Simulation summary

ordered Hf₀.₅Zr₀.₅GeO₄ (I-4m2) | GGA-PBEsol | ρ: 6.443 g cm⁻³ | average nearest-neighbor distance: 1.812 Å | lattice parameter along the a axis: 6.688 Å | lattice parameter c: 6.257 Å | mean distance between the germanium site and the 4 closest atoms: 1.751 Å
VMoS₂ (P-3m1) | GGA-PBE | ρ: 6.274 g cm⁻³ | average nearest-neighbor distance: 2.403 Å | lattice parameter along the a axis: 3.207 Å | lattice parameter c: 6.270 Å | mean distance between the sulfur site and the 6 closest atoms: 2.427 Å
RuNi₂Pb (Fm-3m) | GGA-PBEsol | ρ: 12.66 g cm⁻³ | average nearest-neighbor distance: 2.627 Å | lattice parameter along the a axis: 6.066 Å | mean distance between the lead site and the 8 closest atoms: 2.627 Å
Zr2MoN3 (P-3m1) | GGA-PBEsol | ρ: 7.981 g cm⁻³ | average nearest-neighbor distance: 2.218 Å | lattice parameter along the a axis: 3.182 Å | lattice parameter c: 7.603 Å | mean distance between the zirconium site and the 6 closest atoms: 2.254 Å
Li₂TaOsO₆ (R3) | GGA-PBE | ρ: 7.540 g cm⁻³ | average nearest-neighbor distance: 1.975 Å | lattice parameter along the a axis: 5.170 Å | lattice parameter c: 13.73 Å | mean distance between the tantalum site and the 6 closest atoms: 1.997 Å
CsYOS (Pmm2) | GGA-PBE | ρ: 3.665 g cm⁻³ | average nearest-neighbor distance: 2.502 Å | lattice parameter along the a axis: 3.795 Å | b-axis length: 4.428 Å | lattice parameter c: 7.274 Å | mean distance between the yttrium site and the 2 closest atoms: 2.173 Å
Al₄C₂Ge (R3m), at 3 GPa | GGA-PBE | ρ: 3.407 g cm⁻³ | average nearest-neighbor distance: 2.118 Å | (V − V0)/V0: -3.038 %
CeYLu₂O₆ (R32) | GGA-PBEsol | ρ: 8.140 g cm⁻³ | average nearest-neighbor distance: 2.172 Å | lattice parameter along the a axis: 5.824 Å | lattice parameter c: 14.06 Å | mean distance between the cerium site and the 3 closest atoms: 2.256 Å
orthorhombic MgSnN₂ | GGA-PBEsol | ρ: 5.099 g cm⁻³ | average nearest-neighbor distance: 2.072 Å | lattice parameter along the a axis: 5.911 Å | b-axis length: 6.882 Å | lattice parameter c: 5.476 Å | mean distance between the tin site and the 4 closest atoms: 2.071 Å
NbC (P63/mmc) | GGA-PBE | ρ: 6.586 g cm⁻³ | average nearest-neighbor distance: 2.146 Å | lattice parameter along the a axis: 3.718 Å | lattice parameter c: 4.420 Å | mean distance between the carbon site and the 4 closest atoms: 2.162 Å; vs lab value: NbC (cubic, Fm-3m): density 7.82 g/cm³ (theoretical (fully dense))
SrTi₂GeO₆ (P4/mmm) | GGA-PBEsol | ρ: 5.061 g cm⁻³ | average nearest-neighbor distance: 2.086 Å | lattice parameter along the a axis: 3.867 Å | lattice parameter c: 7.723 Å | mean distance between the germanium site and the 12 closest atoms: 2.723 Å
PbLa₂SnO₆ (R3) | DFT-LDA | ρ: 7.480 g cm⁻³ | average nearest-neighbor distance: 2.168 Å | lattice parameter along the a axis: 5.970 Å | lattice parameter c: 15.10 Å | mean distance between the lanthanum site and the 6 closest atoms: 2.430 Å
SiWO₅ (Amm2) | GGA-PBEsol | ρ: 6.036 g cm⁻³ | average nearest-neighbor distance: 1.815 Å | lattice parameter along the a axis: 3.652 Å | b-axis length: 3.670 Å | lattice parameter c: 11.98 Å | mean distance between the silicon site and the 5 closest atoms: 1.826 Å
LaNbSe₄ (P-4m2) | GGA-PBEsol | ρ: 6.062 g cm⁻³ | average nearest-neighbor distance: 2.751 Å | lattice parameter along the a axis: 4.603 Å | lattice parameter c: 7.079 Å | mean distance between the lanthanum site and the 4 closest atoms: 2.891 Å
BiAlO₃ (I4/mcm) | r²SCAN | ρ: 8.810 g cm⁻³ | average nearest-neighbor distance: 2.013 Å | lattice parameter along the a axis: 5.302 Å | lattice parameter c: 7.617 Å | mean distance between the bismuth site and the 4 closest atoms: 2.444 Å; vs lab value: BiAlO3 (perovskite, R3c): density 8.201 g/cm³ (from unit-cell volume)
CaTaSbO₆ (F-43m) | GGA-PBEsol | ρ: 6.091 g cm⁻³ | average nearest-neighbor distance: 2.043 Å | lattice parameter along the a axis: 7.821 Å | mean distance between the antimony site and the 6 closest atoms: 1.959 Å
MgTi₂P₂Cl₂ (Cm) | GGA-PBEsol | ρ: 3.221 g cm⁻³ | average nearest-neighbor distance: 2.468 Å | lattice parameter along the a axis: 13.83 Å | b-axis length: 3.435 Å | lattice parameter c: 6.009 Å | angle between the a and c axes of the conventional cell: 114.0 °
SnSeTe (P6₃mc) | PBE+D3(BJ) | ρ: 6.581 g cm⁻³ | average nearest-neighbor distance: 2.927 Å | lattice parameter along the a axis: 3.981 Å | lattice parameter c: 11.96 Å | mean distance between the tin site and the 6 closest atoms: 2.950 Å
WTaS₂Se₂ (P3m1) | PBE+D3(BJ) | ρ: 8.400 g cm⁻³ | average nearest-neighbor distance: 2.479 Å | lattice parameter along the a axis: 3.290 Å | lattice parameter c: 12.38 Å | mean distance between the tantalum site and the 6 closest atoms: 2.514 Å
YAlN₂ (Ima2) | GGA-PBE | ρ: 4.161 g cm⁻³ | average nearest-neighbor distance: 2.010 Å | lattice parameter along the a axis: 6.842 Å | b-axis length: 6.943 Å | lattice parameter c: 9.672 Å
ordered Mg₀.₇₅Zn₀.₂₅O (P4/mmm) | GGA-PBE | ρ: 4.298 g cm⁻³ | average nearest-neighbor distance: 2.126 Å | lattice parameter along the a axis: 3.024 Å | lattice parameter c: 8.545 Å | min. NN distance for Zn: 2.139 Å
ordered Sn₀.₂₅Ge₀.₇₅Te (Pm) | rev-vdW-DF2 | ρ: 6.050 g cm⁻³ | average nearest-neighbor distance: 2.814 Å | lattice parameter along the a axis: 4.580 Å | b-axis length: 4.264 Å | lattice parameter c: 11.90 Å | angle between the a and c axes of the conventional cell: 91.05 °
PdTe₂ (P6₃/mmc) | rev-vdW-DF2 | ρ: 7.787 g cm⁻³ | average nearest-neighbor distance: 2.734 Å | lattice parameter along the a axis: 3.875 Å | lattice parameter c: 11.86 Å | min. NN distance for Pd: 2.734 Å; vs lab value: PdTe2 (Cd(OH)2 (C6) type, P-3m1): density 8.33 g/cm³ (single crystal, pycnometry)
ordered ZnS₀.₂₅Se₀.₇₅ (P4/mmm) | r²SCAN | ρ: 6.043 g cm⁻³ | average nearest-neighbor distance: 2.571 Å | lattice parameter along the a axis: 3.718 Å | lattice parameter c: 10.54 Å | mean distance between the zinc site and the 6 closest atoms: 2.632 Å
Ba₂ZrSnO₆ (Fm-3m) | GGA-PBEsol | ρ: 6.742 g cm⁻³ | average nearest-neighbor distance: 2.244 Å | lattice parameter along the a axis: 8.301 Å | mean distance between the zirconium site and the 6 closest atoms: 2.081 Å
Li₃AuI₄ (I4/mmm) | GGA-PBE | ρ: 5.372 g cm⁻³ | average nearest-neighbor distance: 2.932 Å | lattice parameter along the a axis: 5.855 Å | lattice parameter c: 13.08 Å | mean first-shell distance at the I site: 3.003 Å
MgSiN₂ (P-6m2) | PBE+D3(BJ) | ρ: 2.590 g cm⁻³ | average nearest-neighbor distance: 1.859 Å | lattice parameter along the a axis: 3.221 Å | lattice parameter c: 5.738 Å | mean distance between the magnesium site and the 3 closest atoms: 1.859 Å; vs lab value: MgSiN2 (Pna21): density 3.12 g/cm³ (X-ray density, X-ray powder diffraction)
spinel CoNi2S4 (Fd-3m), +2.4% biaxial strain in the (001) plane | GGA-PBEsol | ρ: 4.987 g cm⁻³ | average nearest-neighbor distance: 2.159 Å | minimum distance from Co to its nearest neighbors: 2.124 Å | maximum distance from Co to its first-shell neighbors: 2.124 Å | (001) out-of-plane strain: -1.928 %
ordered Zr₀.₅Hf₀.₅Se₂ (P-4m2) | GGA-PBEsol | ρ: 7.025 g cm⁻³ | average nearest-neighbor distance: 2.661 Å | lattice parameter along the a axis: 4.572 Å | lattice parameter c: 6.622 Å | mean distance between the hafnium site and the 4 closest atoms: 2.657 Å
AlNbN2 (R-3m) | DFT-LDA | ρ: 6.646 g cm⁻³ | average nearest-neighbor distance: 2.055 Å | lattice parameter along the a axis: 2.873 Å | lattice parameter c: 15.50 Å | mean distance between the aluminum site and the 6 closest atoms: 2.003 Å
NiCu₃ (C2/m) | GGA-PBEsol | ρ: 9.369 g cm⁻³ | average nearest-neighbor distance: 2.487 Å | lattice parameter along the a axis: 8.287 Å | b-axis length: 2.506 Å | lattice parameter c: 4.324 Å | angle between the a and c axes of the conventional cell: 100.2 °
In₃PAs₂ (I-4m2) | GGA-PBE | ρ: 5.097 g cm⁻³ | average nearest-neighbor distance: 2.636 Å | lattice parameter along the a axis: 4.324 Å | lattice parameter c: 18.30 Å | mean distance between the indium site and the 4 closest atoms: 2.646 Å